First-principles data

Crystal	Symmetry	System	Theory	Substitution energy [eV]
NaLi2CrO4	I-42m	Ca atom occupying a Na lattice site (CaNa), substitution level 1/4	r²SCAN+rVV10	-2.6